r2SCAN + SOC gives valence-band holes in InAl2P3 (Cc) a highest power factor over relaxation time (300 K) of 19 ×10¹⁰ W/(m K² s), a highest power factor over relaxation time (600 K) of 52 ×10¹⁰ W/(m K² s) and a highest power factor over relaxation time (900 K) of 82 ×10¹⁰ W/(m K² s).